The point defect Cd(Si) in silicon (charge -1, spin 1/2, about Cs symmetry, nucleus: Cd with 4 Si at 2.48 to 2.61 Å, part of the defect, 2.61 Å from the atom with the most spin) was studied in r²SCAN on HSE06 geometries (remark: sensitive to the k-mesh; the isotropic part lacks core polarization), where its isotropic hyperfine parameter a(¹¹¹Cd) equals 123 MHz and its ¹¹¹Cd dipolar hyperfine constant A_dip (A∥ = A_iso + 2A_dip) equals -66 MHz.